With r2SCAN + spin-orbit coupling, we obtain for electrons in C6H4AgN5 (P-1) (remark: The electrons are so heavy that they may hop rather than move in bands, which the calculation assumes) a S (600 K, doping 1e+18 cm⁻³) of -748 μV/K, a S (600 K, doping 1e+19 cm⁻³) of -550 μV/K, a S (600 K, doping 1e+20 cm⁻³) of -351 μV/K and a S (600 K, doping 1e+21 cm⁻³) of -147 μV/K. Calculations on p-type conduction in InSbTe2 (R3m, #160) with r2SCAN + spin-orbit coupling (remark: The undoped crystal's own electrons and holes change the coefficient by 10 μV/K or more up to 10²⁰ per cm³ at 300 K, up to 10²⁰ at 600 K and up to 10²⁰ at 900 K, and the second set's often at heavier doping and lower temperature too. Those values hang on the overlap, and on giving electrons and holes the same relaxation time. r2SCAN can close a real gap. HSE06 gives these bands no gap) yield a maximum power factor divided by relaxation time at 300 K of 11 ×10¹⁰ W/(m K² s), a maximum power factor divided by relaxation time at 600 K of 33 ×10¹⁰ W/(m K² s) and a maximum power factor divided by relaxation time at 900 K of 65 ×10¹⁰ W/(m K² s).